Simulation summary

## InGaZnO4 (indium gallium zinc oxide) (space group P2/m, No. 10), Sn dopant on an In site complexed with a Ga vacancy defect, Ga and Zn ordered in rows, charge -1, spin 1/2, on the In site with 6 O at a mean 2.19 Å, about C1 symmetry, nucleus: Zn with 4 O at 1.94 to 2.00 Å, 1.97 Å from the atom with the most spin
DD-PBE0 on HSE06 geometries results
remark: the sign means little, as η is near 1
quadrupole coupling constant of ⁶⁷Zn: 10.9 MHz

## ZnO (zinc monoxide), Cu dopant on a Zn site complexed with H in an interstitial position, charge +1, spin 1/2, about Cs symmetry, nucleus: Zn with 4 O at 1.96 to 1.98 Å, 3.37 Å from the atom with the most spin, mean of 2 alike
r²SCAN on HSE06 geometries results
quadrupole coupling constant of ⁶⁷Zn: 5.64 MHz
local spin population from Voronoi analysis: 0.002 electrons